First-principles data

Compound, Space group, Functional, Result, experiment
Rb2HgO2 (rubidium mercury oxide), #139, r²SCAN, ρ_calc 5.50 g cm⁻³; energy relative to competing phases -248 meV/atom; E_coh per atom 2.68 eV/atom, -
CsCuBr4 (cesium copper bromide), #140, r2SCAN+rVV10, ρ_calc 3.90 g cm⁻³; energy relative to competing phases 137 meV/atom; E_coh per atom 2.60 eV/atom, -
ZnFe7O8 (zinc iron oxide), #2, r2SCAN+U, ρ_calc 5.93 g cm⁻³; energy relative to competing phases 31 meV/atom, -
rutile TiO2, P42/mnm, r²SCAN, ρ_calc 4.25 g cm⁻³; energy relative to competing phases 14 meV/atom; E_coh per atom 6.77 eV/atom, "density 4.2 g/cm³ (rutile), cohesive energy 458 kcal/mol (rutile)"
BaSrGa4, P6/mmm, r²SCAN, ρ_calc 5.12 g cm⁻³; energy relative to competing phases 2 meV/atom; E_coh per atom 3.12 eV/atom; total density of states (TDOS) at E_F 0.50 per eV per atom, -
Na4BeAs2, R-3m, r²SCAN, ρ_calc 2.38 g cm⁻³; energy relative to competing phases 15 meV/atom; E_coh per atom 2.51 eV/atom, -
Mg2Cu3Zn intermetallic, #166, r²SCAN, ρ_calc 5.84 g cm⁻³; energy relative to competing phases -6 meV/atom; E_coh per atom 2.94 eV/atom; total density of states (TDOS) at E_F 0.36 per eV per atom, -
Li3NbO4 (lithium niobium oxide), #63, r²SCAN, ρ_calc 3.15 g cm⁻³; energy relative to competing phases 40 meV/atom; E_coh per atom 5.40 eV/atom, -
Ca2Pt3O8, R-3m, r²SCAN, ρ_calc 7.67 g cm⁻³; energy relative to competing phases -19 meV/atom; E_coh per atom 4.92 eV/atom, -
Cs2AgClF8, Immm, r²SCAN, ρ_calc 4.24 g cm⁻³; energy relative to competing phases 11 meV/atom; E_coh per atom 2.78 eV/atom, -
Na3AuS2 (sodium gold sulfide), #167, r2SCAN+rVV10, ρ_calc 4.03 g cm⁻³; energy relative to competing phases -19 meV/atom; E_coh per atom 3.26 eV/atom, -
AlGe3Si6, #44, r²SCAN, ρ_calc 3.22 g cm⁻³; energy relative to competing phases 45 meV/atom; E_coh per atom 4.28 eV/atom; total density of states (TDOS) at E_F 0.09 per eV per atom, -